Task: estimate the DD-RSH-CAM with spin-orbit coupling result for hexagonal perovskite Ba5Ta4O15.
Answer: computed smallest vertical gap relative to the band gap Eg, both from DD-RSH-CAM 0.01 eV

Q: What does DD-RSH-CAM with spin-orbit coupling give for ZnSbO3 (No. 146)?
A: The computed smallest vertical gap relative to the band gap Eg, both from DD-RSH-CAM is 0.60 eV.

Q: What does DD-RSH-CAM with spin-orbit coupling give for Ruddlesden–Popper Ba3Zr2O7?
A: The computed smallest vertical gap relative to the band gap Eg, both from DD-RSH-CAM is 0.21 eV.

Q: What does DD-RSH-CAM with spin-orbit coupling give for CsAsSe2 (No. 14)?
A: The computed smallest vertical gap relative to the band gap Eg, both from DD-RSH-CAM is 0.00 eV.